First-principles data

[LAK on r2SCAN geometries] glassy InGaZnO₄, O atom (bonded to 1 In, 1 Ga and 1 Zn; 3.65 Å from the defect) at an O vacancy holding one H (charge +1; as H on metal; the missing O was bonded to 2 Ga and 2 Zn; nearest metals Zn at 1.7 Å, Ga at 1.7 Å, Ga at 2.3 Å, Zn at 2.6 Å and Zn at 3.6 Å) (remark: such values missed their lab check; a learned potential made the glass): quadrupole coupling C_Q of ¹⁷O = 4.50 MHz